{"formula": "Si: silicon with 1 Au, 2 C and 2 H added, and 2 Si removed, structure b269de", "xc": "PBEsol", "E − E_start [eV]": -0.39}